First-principles data

formula & symmetry & system & functional & remark & result \\
\hline
KCu$_{2}$Cl$_{3}$ & #71 & - & r²SCAN+rVV10 & - & shear modulus 11.4 GPa; Young's modulus 30.8 GPa \\
KBiP2S6 & P21 & (10-2) surface & r²SCAN+rVV10 & - & surface energy 0.3 J/m² \\
MnCo3Ga4 & I4/mmm & - & r2SCAN meta-GGA & - & energy of formation -0.1 eV per atom \\
sibirskite (CaBO$_{2}$(OH)) & - & - & r²SCAN, quasi-harmonic to first order & - & mean linear thermal expansion at 300 K by r2SCAN 9.5 10⁻⁶/K; mean linear thermal expansion from 300 to 1000 K by r2SCAN 11.5 10⁻⁶/K; mean Grüneisen parameter at 300 K by r2SCAN 0.91; thermal pressure coefficient at 300 K by r2SCAN 2.01 MPa/K \\
Ti$_{4}$MoCo & #38 & - & r2SCAN meta-GGA & - & energy of formation -0.1 eV per atom \\
Ba$_{2}$OTe(111) surface & #129 & - & r2SCAN meta-GGA & perhaps lowered by a distortion & surface energy 0.3 J/m² \\
Tb$_{3}$Pt$_{2}$Cd$_{3}$ & #189 & - & r2SCAN meta-GGA & - & energy of formation -0.9 eV per atom \\
Sc4Ir3 & R-3 & - & r2SCAN meta-GGA & - & bulk modulus 154 GPa \\
Cs$_{2}$GeSe$_{3}$ & #12 & - & r²SCAN+rVV10 & - & shear modulus 7 GPa; Young's modulus 17 GPa \\
chalcopyrite-type CuPN$_{2}$ & - & - & the RPA on formation and cohesion (on r²SCAN's orbitals) & - & formation energy by the RPA -0.21 eV per atom; cohesive energy by the RPA 4.24 eV per atom \\
LiCu$_{2}$AsS$_{4}$ & #121 & - & AFQMC on cohesion (with the RPA's size correction) & - & cohesive energy by AFQMC 3.53 eV per atom; share of the cohesive energy that comes from correlation 52 % \\
Pr2Ni3Ge5 & Ibam & - & r2SCAN meta-GGA & - & shear modulus 62 GPa; Young's modulus 157 GPa \\